Computed values

formula; symmetry; method; remark; hole effective mass m_h* harmonically averaged over directions [m_0]
Pb5CdSe3Te3; P3m1; r2SCAN; -; 0.217
BaSiF6; R-3, no. 148; SCAN; doubtful; 3.064